DFT results

orthorhombic NaTaPd₆ [Pmmn] by r2SCAN → V/N 16 Å³/atom
tetragonal Ti₂ON [I4₁/amd] by r2SCAN → V/N 10 Å³/atom